{"compound": "Cl₁₂Pb₂SiSn", "space_group": "#5", "method": "optB86b-vdW", "remark": "doubtful", "directionally averaged hole effective mass (harmonic mean) [m_e]": 3.394}
{"compound": "SSe₃W₂", "space_group": "#26", "method": "optB88-vdW", "directionally averaged hole effective mass (harmonic mean) [m_e]": 0.824}
{"compound": "Al₄GaIn₅P₁₀", "space_group": "#6", "method": "DFT (PBEsol)", "directionally averaged hole effective mass (harmonic mean) [m_e]": 0.242, "mixing enthalpy with respect to Cm Ga₃Al₂P₅ and Cm In₃Al₂P₅ [meV atom⁻¹]": 3.886}
{"compound": "GeO₆PbSiSr", "space_group": "#47", "method": "DFT (PBE)", "directionally averaged hole effective mass (harmonic mean) [m_e]": 0.625}